First-principles data

Q: What does LDA against the same mixture relaxed again give for Mg3Hg2Se5 [I-4m2] (compare: mixture)?
A: The energy in LDA above the mixture of its competing phases is 37 meV per atom.

Task: estimate the LDA against the same mixture relaxed again result for orthorhombic Y4AsTe3 [No. 65] (compare: mixture).
Answer: energy in LDA above the mixture of its competing phases 21 meV per atom

Q: What does LDA against the same mixture relaxed again give for orthorhombic YTa2N4 [No. 63] (compare: mixture)?
A: The energy in LDA above the mixture of its competing phases is -128 meV per atom.

Task: estimate the LDA against the same mixture relaxed again result for rhombohedral Zr4CN3 [No. 166] (compare: mixture).
Answer: energy in LDA above the mixture of its competing phases 10 meV per atom